Simulation summary

Q: What does hybrid DFT (HSE06) give for tetragonal FeMoP<sub>2</sub>Sr (space group I-4m2) (spins up-up-down)?
A: The near-Fermi-level density of states (DOS, window half-width ≈ 0.4 eV) is 0.270 states/eV per atom, the spin polarization around the Fermi energy is 1.82 % and the maximum site-projected spin moment is 2.726 μB.

Q: What does GAM give for tetragonal Al<sub>2</sub>CuIr<sub>4</sub>Mn (space group P4/mmm) (on the lattice of MnIr4CuGa2)?
A: The near-Fermi-level density of states (DOS, window half-width ≈ 0.4 eV) is 0.679 states/eV per atom and the maximum site-projected spin moment is 3.703 μB.

Q: What does mTASK give for orthorhombic Ca<sub>2</sub>Cr<sub>3</sub>Ni<sub>3</sub>P<sub>6</sub>Sr (space group F222) (at 6 GPa)?
A: The near-Fermi-level density of states (DOS, window half-width ≈ 0.4 eV) is 0.469 states/eV per atom.

Q: What does DFT-LDA give for tetragonal Fe<sub>9</sub>GaSc<sub>2</sub> (space group P4/mmm)?
A: The near-Fermi-level density of states (DOS, window half-width ≈ 0.4 eV) is 1.184 states/eV per atom, the spin polarization around the Fermi energy is -34.49 % and the maximum site-projected spin moment is 2.152 μB.

Q: What does hybrid DFT (HSE06) give for orthorhombic Ce<sub>3</sub>Ge<sub>2</sub>Pt<sub>4</sub>Si<sub>2</sub> (space group Immm) (remark: doubtful: the cells may be in different spin or electronic states, so their differences needn't come from the stated change)?
A: The near-Fermi-level density of states (DOS, window half-width ≈ 0.4 eV) is 0.462 states/eV per atom and the spin polarization around the Fermi energy is 1.24 %.

Task: estimate the DFT (PBEsol) result for Mo<sub>2</sub>O<sub>7</sub>Y<sub>2</sub> pyrochlore (at 5 GPa).
Answer: near-Fermi-level density of states (DOS, window half-width ≈ 0.4 eV) 0.314 states/eV per atom, spin polarization around the Fermi energy 75.21 % and maximum site-projected spin moment 1.677 μB

Q: What does DFT (r2SCAN) give for cubic In<sub>12</sub>Mn (space group Im-3) (at 3 GPa)?
A: The near-Fermi-level density of states (DOS, window half-width ≈ 0.4 eV) is 0.454 states/eV per atom, the spin polarization around the Fermi energy is -15.85 % and the maximum site-projected spin moment is 3.939 μB.

Q: What does DFT (r2SCAN) give for monoclinic CaCoGe<sub>2</sub>Ru (space group C2) (remark: doubtful: the average over energy may be far from the value at the Fermi level itself, and can even change the other way)?
A: The near-Fermi-level density of states (DOS, window half-width ≈ 0.4 eV) is 0.525 states/eV per atom.